Calculated properties

Task: estimate the PBEsol result for zb-GaN:Ca,Sn with Ca on 8.33% and Sn on 8.33% of cation sites (zero external stress, random alloy modelled by one Ga40Ca4Sn4N48 SQS) (remark: not checked against measurements).
Answer: energy relative to the wurtzite phase 13.2 meV per formula unit

Q: What does HISS give for V_O with 2 N substituted for 2 adjacent O near the amorphous SiO2/amorphous InGaZnO4 interface (model 2) (1.3 angstroms inside the InGaZnO4 (amorphous) from interface 2) (remark: one site in one model; the defect moves or rebonds away from this site; includes a wider rearrangement of the stack; an unsure charge correction; the same calculation in HSE06 missed its lab check)?
A: The transition level above valence band of amorphous InGaZnO4 (+6/+5) is 1.77 eV and the transition level above valence band of amorphous InGaZnO4 (+5/0) is 2.34 eV.

Task: estimate the rev-vdW-DF2 on r2SCAN+rVV10 geometries result for one Xe atom in vitreous TiSi2O6 (at one cell's bottleneck, in a ring of 2 Ti, 4 Si and 6 O atoms, centred 1.86 Å from the nearest atom of the undisturbed glass, closest contact Xe to O 2.79 Å) (remark: not checked against measurements; a learned potential made the glass).
Answer: barrier to permeation (highest point of the easiest path through the glass, relative to the free gas) 3.13 eV and barrier to diffusion (highest point of the easiest path through the glass, relative to the lowest site) 3.24 eV

Task: estimate the PBEsol ΔSCF on HSE06 geometries result for a Si atom (bonded to 1 B at 2.08 Å and 3 Si at 2.32 to 2.37 Å; bonded to the added B; 1.9 Å into the Si from the interface) at a Si dangling bond (backed by two Si and one O) with B in place of the Si (charge 0; 0.9 Å into the Si from the interface) in a stack of HfO2-on-silicon system with (001) substrate orientation (remark: atoms' shifts narrowly missed their lab check; one small model of the interface; the frozen core made Si's shifts 12% too large in test molecules).
Answer: core-level Si 2p binding-energy shift (relative to the mean line inside the Si without the defect) -0.18 eV, initial-state part of the Si 2p shift (relative to the mean line inside the Si without the defect) -0.30 eV and final-state (screening) part of the Si 2p shift (relative to the mean line inside the Si without the defect) 0.12 eV

Q: What does HSE06 give for Pca21 La:HfO2 (6.25% La on the cation sublattice, 1.56% compensating V_O on the O sublattice, dopants filling adjacent (001) cation planes in sequence) (no applied stress, Hf30La2O63 model cell, single-domain crystal, axis convention: 1 the longest axis, 3 parallel to P on the fluorite-referenced branch) (remark: not checked against measurements)?
A: The piezoelectric constant d33 is -2.2 pm/V, the piezoelectric constant d31 is -4.5 pm/V, the piezoelectric constant d32 is -1.6 pm/V, the piezoelectric constant d15 is -4.0 pm/V, the piezoelectric constant d24 is 5.7 pm/V and the piezoelectric constant d33,f of a clamped film (along c) is -3.84 pm/V.

Q: What does optB88-vdW//rev-vdW-DF2 give for the cleavage of cyclo[CH(SiCl3)CHCHCHCH]* to cyclo[CH(SiCl2)CHCHCHCH]* + Cl* on HfSi(210), Si termination, with axis lengths b < c < a (remark: not checked against measurements)?
A: The reaction energy (each species adsorbed separately) is -2.08 eV.

Q: What does HSE06-D3(BJ)//r2SCAN+rVV10 give for the etch step *Ga + *OH + HBr(g) → *Ga-Br + H2O(g) (HBr turning OH into H2O) on hydroxylated β-Ga2O3(010), with 5.8 terminal OH and 5.8 bridging OH per nm² (1.37 nm² cell) (remark: not checked against measurements; a barrierless path may exist; a higher saddle may lie on the way; the saddle covers only a later part of the step)?
A: The activation barrier (from the start of the path) is 0.24 eV and the transition-state energy (relative to the separated reactants) is -0.91 eV.

Task: estimate the G0W0@ωB97X-D3(BJ)//ωB97X-D3(BJ) result for gaseous Ga(NEtMe)2 (name: bis(ethylmethylamido)gallium) (remark: not checked against measurements).
Answer: binding energy of occupied level 13 (counted from the highest, with levels of like energy grouped) 14.0 eV, binding energy of occupied level 14 (counted from the highest, with levels of like energy grouped) 14.3 eV, binding energy of occupied level 15 (counted from the highest, with levels of like energy grouped) 14.5 eV, binding energy of occupied level 16 (counted from the highest, with levels of like energy grouped) 15.0 eV, binding energy of occupied level 17 (counted from the highest, with levels of like energy grouped) 15.5 eV and binding energy of occupied level 18 (counted from the highest, with levels of like energy grouped) 15.8 eV

Task: estimate the B3LYP-D4/C-PCM with no outer waters result for [Ti(C6H4O2)(OH)(H2O)4]⁺ in aqueous solution (pentagonal bipyramidal, singlet, ligand bound by 2 phenolic O; ligand, in any protonation state: catecholate).
Answer: O-H bond length of the most positive H 0.971 Å, zero-point energy 527.1 kJ/mol and coordination number of Ti 7

Q: What does r2SCAN ΔSCF on r2SCAN+rVV10 geometries give for a Hf atom (bonded to 4 Cl, and to 2 O of the surface) of intact adsorbed HfCl4 on bare wurtzite ZnO(10-10) (coverage 0.75 per nm²) (remark: its lab check passed, but had no case like this; its calibration, in a metal, may not carry over; less sure, as electrons probably drifted into a level that the hole pulls down; less sure for a transition metal in a compound)?
A: The core-level Hf 4f7/2 binding energy (from the vacuum level of the adsorbate-free surface, calibrated to one measured line) is 22.70 eV.

Q: What does r2SCAN give for a Ga dangling bond (backed by three N) near the interface of SiO2 on the polar faces of GaN (0.7 Å into the GaN from interface 1, the Ga face, (0001), of GaN against SiO2, total charge 0, reaction: Ga• + HCl → Ga-Cl + H) (remark: one path at one site in one model; an end point may not be fully relaxed; not checked against measurements)?
A: The reaction energy from separated reactants to separated products is 0.80 eV.

Q: What does r2SCAN give for an O atom (bonded to 2 In, 1 Ga and 1 Zn; 3.24 Å from the defect) at an O vacancy holding one H (charge -1; as H on metal; the missing O was bonded to 2 Ga and 1 Zn; nearest metals Ga at 1.4 Å, Zn at 1.9 Å, Ga at 2.3 Å, Ga at 3.0 Å and Zn at 3.4 Å) in amorphous-phase InGaZnO4 (remark: not checked against measurements; a learned potential made the glass; it may ionize in a larger cell; metals trap two of the electrons, and in HSE06 such forms are almost never as stable as charge +1; without the cell's charged background, about 0.2 eV higher per unit of positive charge; with the core hole its sign may differ)?
A: The initial-state O 1s binding-energy shift (relative to its element's mean in the defect-free film) is 0.05 eV and the initial-state O 1s binding-energy shift (relative to the same atom without the defect) is -0.32 eV.